Calculated properties

When tetragonal MnK$_2$F$_4$ [I4/mmm] (-0.5% biaxial strain in the (001) plane) is calculated with PBEsol, the total magnetic moment per atom is 0.00 μ_B/atom.

When MnNiPt2O6 [Pbam] is calculated with r2SCAN, the total magnetic moment per atom is 0.00 μ_B/atom.

When rhombohedral VLi$_8$O$_6$ [R$\bar{3}$] (+2.25% biaxial strain in the (0001) plane) is calculated with PW91, the total magnetic moment per atom is 0.07 μ_B/atom.

When a sheet of VCl3 is calculated with PBE (remark: not the ground state), the total magnetic moment per atom is 0.00 μ_B/atom.

We ran PBE+U on triclinic NiCoMg$_8$O$_{10}$ [P1] and found that its total magnetic moment per atom is 0.05 μ_B/atom.

When tetragonal SnRuPb$_2$O$_6$ [P4/mmm] is calculated with PBE (remark: doubtful), the total magnetic moment per atom is 0.13 μ_B/atom.

When B2 CoFe is calculated with PW91, the total magnetic moment per atom is 2.24 μ_B/atom. In experiments on it, the saturation moment per atom is 2.35 μB (CuZn type, 0 K, ordered state).

We ran PBE on cubic AlFe$_2$Mo [Fm$\bar{3}$m] (remark: not the ground state) and found that its total magnetic moment per atom is 0.20 μ_B/atom.

When trigonal Mn$_2$CaPAs [P3m1] (at 2 GPa) is calculated with PBEsol, the total magnetic moment per atom is 0.02 μ_B/atom.

We ran r2SCAN on hexagonal GaFeMg$_4$O$_7$ [P6$_3$/mmc] and found that its total magnetic moment per atom is 0.39 μ_B/atom.

We ran SCAN on InFeO3 [P63/mmc] (+5.4% shear strain between [0001] and [11-20]) and found that its total magnetic moment per atom is 0.96 μ_B/atom.

We ran r2SCAN on Hf3Ti2Ga3 [P63/mcm] (-0.8% biaxial strain in the (0001) plane) and found that its total magnetic moment per atom is 0.21 μ_B/atom.

When tetragonal NbCrF$_6$ [I4/mmm] (+1.5% biaxial strain in the (001) plane) is calculated with r2SCAN, the total magnetic moment per atom is 0.38 μ_B/atom.

When tetragonal MnCo$_2$ [I4/mcm] is calculated with PBEsol, the total magnetic moment per atom is 0.82 μ_B/atom.

We ran LAK on tetragonal MnFe$_2$ [I4/mmm] (-4.5% uniaxial strain along [110], other dimensions held) (remark: doubtful: it relaxed to a cell whose proportions differ from the given one's by over 8%) and found that its total magnetic moment per atom is 3.10 μ_B/atom.

When triclinic V$_5$La$_3$SiO$_{14}$ [P1] is calculated with r2SCAN, the total magnetic moment per atom is 0.43 μ_B/atom.

We ran WC on Zn2Mn2SeTe3 [P3m1] and found that its total magnetic moment per atom is 1.20 μ_B/atom.

We ran PBE+U on In2Mn2Ga2O9 [Pbam] and found that its total magnetic moment per atom is 0.40 μ_B/atom.

When BaMn2Bi2 [I4/mmm] (+3.6% biaxial strain in the (100) plane) is calculated with PBEsol, the total magnetic moment per atom is 0.00 μ_B/atom.

When tetragonal Cu$_3$Ir$_3$Cr$_2$ [P$\bar{4}$m2] (at 15 GPa) is calculated with PBEsol, the total magnetic moment per atom is 0.53 μ_B/atom.

We ran PBEsol on a 2D sheet of VS$_2$ and found that its total magnetic moment per atom is 0.08 μ_B/atom.

We ran PBEsol on cubic MgGeFe$_4$O$_8$ [F$\bar{4}$3m] (spins alternating (001) planes) and found that its total magnetic moment per atom is 0.00 μ_B/atom.

We ran PBEsol on tetragonal Co$_3$V [I4/mmm] and found that its total magnetic moment per atom is 0.47 μ_B/atom.

We ran revPBE on orthorhombic NbRuO$_4$ [Cmmm] (on the lattice of VNbO4) and found that its total magnetic moment per atom is 0.15 μ_B/atom.

We ran PBEsol on trigonal Sn$_4$Pd$_4$Co$_3$ [P3m1] and found that its total magnetic moment per atom is 0.04 μ_B/atom.

When monoclinic PtCo$_2$Fe [P2/m] (+3.38% shear strain between [010] and [100]) is calculated with revPBE, the total magnetic moment per atom is 1.61 μ_B/atom.

We ran HSE03 on FeZn [Pm-3m] and found that its total magnetic moment per atom is 1.45 μ_B/atom.

When monoclinic CrTi$_3$N$_4$ [C2/m] is calculated with optB86b-vdW, the total magnetic moment per atom is 0.13 μ_B/atom.

When tetragonal Ni$_6$PtFe [P4/mmm] (+1.5% biaxial strain in the (001) plane) is calculated with PBEsol, the total magnetic moment per atom is 0.84 μ_B/atom.

When hexagonal WCrN$_2$ [P$\bar{6}$2m] is calculated with PBE, the total magnetic moment per atom is 0.40 μ_B/atom.

When triclinic MnCuO$_2$ [P$\bar{1}$] (at 5 GPa) is calculated with LAK, the total magnetic moment per atom is 0.00 μ_B/atom.

We ran PBEsol on orthorhombic Ni$_2$PdPt$_3$Fe$_2$ [Pmm2] (-0.8% uniaxial strain along [001]) and found that its total magnetic moment per atom is 1.13 μ_B/atom.